Computed values

The point defect Ca_Pr in Pr2(HPO3)3·H2O in P21/c (crystallographic site 4e, x/a = 0.09, y/b = 0.21, z/c = 0.46) was studied in r2SCAN with HSE06 band edges (remark: further charges may be stable), where its number of unpaired spins in the 0 charge state (4f electrons not counted) equals 1 and its number of unpaired spins in the -1 charge state (4f electrons not counted) equals 0.00.

The point defect Er_i in elpasolite ErNaCs2Cl6 was studied in r2SCAN+rVV10 with HSE06 band edges, where its number of unpaired spins in the +3 charge state (4f electrons not counted) equals 0.00, its number of unpaired spins in the +2 charge state (4f electrons not counted) equals 1, its number of unpaired spins in the +1 charge state (4f electrons not counted) equals 2 and its number of unpaired spins in the -1 charge state (4f electrons not counted) equals 2.